Computed values

With vdW-DF-cx+SOC, we obtain for a thin film exposing the (001) face of Fe3Co4 (approximately 10 Å thick, {100} in cubic notation) a density of states within about 0.2 eV of the Fermi level of 0.546 states/eV per atom, a largest spin moment on one atom of 2.645 μB and a largest orbital moment on one atom, in size of 0.074 μB.

With DFT (PBEsol), we obtain for the (100) facet of SrAuZnSi2 (I-4m2) (4.3 Å thick film) a density of states within about 0.2 eV of the Fermi level of 0.327 states/eV per atom.

Calculations on the (10-11) surface of Ta5Nb2Co6 (R-3m) (4.2 Å film) with r2SCAN meta-GGA yield a surface energy of 2.95 J/m².

Calculations on a substitutional B impurity at the Si site (B_Si) in wurtzite-stannite MgCu2SiSe4 (1 out of 4) with r2SCAN meta-GGA yield a lattice constant a of 7.853 Å, a lattice constant b of 6.744 Å, a lattice constant c of 6.481 Å, a mean distance from the doped site to its 4 nearest neighbours of 2.090 Å and a change in volume per atom of -2.318 %.

With DFT (PBEsol), we obtain for a substitutional Ga impurity at the B site (Ga_B) (site 2 of 2) in Al2B3N5 (I-4m2) (16.7% Ga-doped) a calculated widest gap near the Fermi level of 2.594 eV and a calculated gap between filled and empty levels of 2.594 eV.

With r2SCAN meta-GGA, we obtain for a substitutional N impurity at the S site (N_S) in MgCu2SiS2Se2 (C2) (1 out of 8) a lattice constant a of 11.76 Å, a lattice constant b of 5.452 Å, a lattice constant c of 5.472 Å, a mean distance from the doped site to its 4 nearest neighbours of 1.909 Å and a change in volume per atom of -2.960 %.

With optB88-vdW, we obtain for neutral interstitial Y (Y_i) in YLuSc2O6 (R3) (40 atoms per supercell) a calculated widest gap near the Fermi level of 3.583 eV and a calculated gap between filled and empty levels of 0.000 eV.

With HSE06 hybrid DFT, we obtain for ordered Sn0.5Ge0.25Si0.25 (P21/m) a calculated smallest direct gap of 0.571 eV.